Simulation summary

According to r2SCAN+rVV10, C13H8I2O (Ccc2) has an average C Bader charge of 0.02 e, an average H Bader charge of 0.09 e, an average O Bader charge of -1.18 e and an average I Bader charge of 0.12 e.

At the r2SCAN+U level, Ca2InMoO6 (P21/c) shows an average Ca Bader charge of 1.60 e, an average In Bader charge of 1.96 e, an average Mo Bader charge of 2.66 e and an average O Bader charge of -1.31 e.

According to r2SCAN+U, VAmSiO5 (P-1) has an average Am Bader charge of 2.09 e, an average V Bader charge of 2.02 e, an average Si Bader charge of 3.31 e and an average O Bader charge of -1.48 e.

According to r²SCAN, YScPt (P-62m) has an average Y Bader charge of 1.61 e, an average Sc Bader charge of 1.43 e and an average Pt Bader charge of -3.04 e.